{"formula": "cobalt bromide (CoBr2)", "case": "isolated sheet", "xc": "PBEsol", "net magnetic moment [μB/atom]": 1.0}
{"formula": "(001)-oriented monoclinic Cr3Se4 surface", "case": "thickness t = 11.4 Å", "xc": "PBEsol", "net magnetic moment [μB/atom]": 1.4}
{"formula": "La2CoRuO6", "sg": "P21/c", "xc": "PW91", "net magnetic moment [μB/atom]": 0.5}
{"formula": "trigonal CoAgCu2 intermetallic", "sg": "P3m1, No. 156", "xc": "r2SCAN", "net magnetic moment [μB/atom]": 0.5}
{"formula": "Mn3Sn", "sg": "P63/mmc", "case": "(0001) surface, 8.6 Å film", "xc": "PBE", "net magnetic moment [μB/atom]": 1.7}
{"formula": "orthorhombic Fe3Ni2 intermetallic", "sg": "Fmmm, No. 69", "xc": "PBE", "net magnetic moment [μB/atom]": 1.7, "measured": "Fe0.6Ni0.4 (alloy, Fm-3m): saturation moment per atom 1.82 μB"}
{"formula": "GdCl3", "sg": "P63/m", "case": "(0001) surface, 6.1 Å film", "xc": "PBEsol", "net magnetic moment [μB/atom]": 1.8}
{"formula": "trigonal manganese(III) chloride (MnCl3)", "sg": "P3212, No. 153", "xc": "LDA", "remark": "not the ground state", "net magnetic moment [μB/atom]": 1.0}
{"formula": "trigonal RhCo2 intermetallic", "sg": "P-3m1, No. 164", "case": "(10-10) face, thickness t = 9.0 Å", "xc": "PBEsol", "net magnetic moment [μB/atom]": 1.4}
{"formula": "monoclinic Mn3Fe2Pt3Ni4 intermetallic", "sg": "Pm, No. 6", "xc": "r2SCAN", "remark": "not the ground state", "net magnetic moment [μB/atom]": 1.7}
{"formula": "ilmenite FeTiO3", "sg": "R-3, No. 148", "xc": "rSCAN", "net magnetic moment [μB/atom]": 0.8}
{"formula": "cubic TiCo2Mn intermetallic", "sg": "Fm-3m, No. 225", "case": "(110) face, thickness t = 8.0 Å", "xc": "RPBE", "remark": "doubtful", "net magnetic moment [μB/atom]": 1.0}
{"formula": "bcc Fe", "sg": "Im-3m", "case": "(111) surface, 7.2 Å film", "xc": "WC", "net magnetic moment [μB/atom]": 2.3}
{"formula": "(110)-oriented B2 iron monoaluminide surface", "case": "thickness t = 8.0 Å", "xc": "PBE", "net magnetic moment [μB/atom]": 0.7}
{"formula": "rhombohedral Ni3Au2 intermetallic", "sg": "R-3m, No. 166", "case": "(10-11) face, thickness t = 9.4 Å", "xc": "PBE", "net magnetic moment [μB/atom]": 0.4}
{"formula": "(110)-oriented tetragonal titanium tantalum oxide TiTaO4 surface", "sg": "I41md, No. 109", "case": "thickness t = 4.8 Å", "xc": "r2SCAN", "net magnetic moment [μB/atom]": 0.2}